BaSrNiWO$_{6}$ (space group #216), under uniaxial strain of +0.8% in the [001] direction by r2SCAN → highest spin moment of any atom 1.696 Bohr magnetons, strain energy 0.393 meV per atom, stress along the uniaxial loading direction (positive for tension) 1.376 GPa